DFT results

- Pb₂S₄SnZn [R3̄m]: HSE formation energy per atom -0.48 eV/atom
- CsZnF3 [Pm-3m]: GGA-PBEsol m_e* 0.39 m_e
- MoN₂Ta [P6̄m2]: TM V/N 10.5 Å³/atom
- NbS₃Se₅W₃ [P3m1], ε_biax = +1% in the (0001) plane: GFN1-xTB (tight binding) (remark: doubtful: it relaxed to a cell whose proportions differ from the given one's by over 8%) V/N 18.1 Å³/atom
- AgC₂Rb [P4₂/mmc]: HSE V/N 28.4 Å³/atom
- Au₂BiCu [P4/mmm]: HSE density of states N(E) averaged over approximately E_F ± 0.2 eV 0.276 states/eV per atom, mean Fermi speed 9.816 10⁵ m/s
- Br₁₂OsS₂ [C2/m]: HISS calculated band gap 1.86 eV
- F₈Li₂YYb [I4̄]: GGA-PBEsol (remark: 4f levels left out) calculated band gap 7.95 eV
- Mn₂SrTe₃ [P3̄m1]: MS2 (remark: not the ground state; doubtful: it includes the strain energy of another functional's geometry) formation energy per atom -0.66 eV/atom
- AsMo [P6₃/mmc]: DFT-LDA formation energy per atom -0.27 eV/atom
- CrNi₁₀W [Cm]: HSE calculated band gap 0.00 eV
- Ca6SnSiNF [F-43m]: PET-MAD-S 1.6 (machine-learned potential) longitudinal wave speed c_L in a polycrystal 5.802 km/s, shear sound speed (polycrystalline) 3.633 km/s, Debye temperature (elastic) 421.4 K
- Se₄Te₂V₂W [P3m1], FM state: rev-vdW-DF2 length of lattice vector a 3.394 Å, c-axis lattice parameter 20.28 Å, mass density 7.031 g/cm^3, avg. NN distance r_NN 2.582 Å
- AgCo₄Cu [Amm2]: vdW-DF-C09 (remark: doubtful: it includes the strain energy of another functional's geometry) formation energy per atom 0.29 eV/atom
- Ga₆MnNi₅ [Immm], ε_biax = +1% in the (001) plane: GGA-PBEsol (remark: not the ground state) longest center-to-vertex distance in the Ga coordination polyhedron 3.089 Å, relative change in the (001) interplanar spacing -0.957 %
- Bi₄O₁₂ScY₃ [Pm]: GGA-PBEsol reciprocal of the direction-averaged inverse hole effective mass 2.405 m_e
- Br₂NaO₄Sb₃ [Amm2]: mTASK m_e* 0.65 m_e
- Zn3Cd5Se4Te4 [Cm]: GGA-PBEsol threshold energy for strong absorption (10 per micrometer) 2.290 eV, reflectance (589 nm) 28.84 %, n(589 nm) 3.285, Im(ñ) at 589 nm 0.323, n(193 nm) 1.529, Im(ñ) at 193 nm 2.173
- Ce₂Ir₂Mn [C2/m]: PET-OMat-S (machine-learned potential) Debye temperature (elastic) 126.9 K
- BeCdSiO4 [I-4], on the lattice of BeCdGeO4: TM reciprocal of the direction-averaged inverse hole effective mass 1.892 m_e
- FGeKO₃Pb [P6̄m2]: r²SCAN formation energy per atom -1.71 eV/atom
- Sc3TiPd4 [I4/mmm], -2% biaxial strain in the (001) plane: PET-MAD-S 1.6 (machine-learned potential) energy relative to the unstrained structure 4.846 meV/atom, average in-plane normal stress (+ tensile, − compressive) -2.187 GPa
- HfRh4Cu2Si [P4/mmm]: MACE-MPA-0 (machine-learned potential) bulk modulus 217 GPa
- stannite CdCu₂GeSe₄ [I4̄2m], ε_biax = +2% in the (001) plane: GGA-PBEsol energy relative to the unstrained structure 3.485 meV/atom
- As₃CsK [Fmmm], fixed CsKSb₃ cell: HSE calculated min. direct gap 1.083 eV
- Fe₃Ir₃Pd [Cmcm]: r²SCAN mass density 14.81 g/cm^3, avg. NN distance r_NN 2.573 Å, length of lattice vector a 3.866 Å, b-axis length 25.43 Å, c-axis lattice parameter 3.879 Å, mean bond length between the Pd site and its 12 nearest neighbours 2.699 Å
- CoIr₅ [Amm2], moments aligned ↑↑↓↓: r²SCAN density of states N(E) averaged over approximately E_F ± 0.4 eV 1.069 states/eV per atom, largest on-site spin moment 2.006 μB
- C₂Lu₂N₄O [C2/c]: mTASK calculated min. direct gap 5.256 eV
- Al₃Ga₂InP₆ [P3m1]: r²SCAN shear sound speed (polycrystalline) 3.787 km/s, Debye temperature (elastic) 452.5 K
- Cu₅Ru₃Ti₈ [P4mm]: HSE V/N 14.4 Å³/atom
- S₄Te₂Ti₃ [P3m1]: v2-sregTM density of states N(E) averaged over approximately E_F ± 0.2 eV 0.388 states/eV per atom
- F₆Tc [R3̄], external pressure of 1 GPa: rVV10 V/N 12.9 Å³/atom